Simulation summary

At the DFT-r2SCAN level, Pt substituting for Si at an undissociated 60° dislocation in cubic Si (silicon) in Fd-3m, cubic (Burgers vector 1/2⟨110⟩, line along ⟨110⟩, glide plane (111), core structure: glide set, with a 5/7 ring and its core atoms paired along the line, one defect per 15.4 Å of line) shows a distance from Pt to its nearest atom (at the core, charge 0) of 2.31 Å, a Löwdin charge of Pt (at the core, charge 0) of 0.32 e, a distance of its best site from the core's centre (charge 0) of 2.6 Å and an excess Voronoi volume of its best site in the clean core (charge 0) of -0.3 %.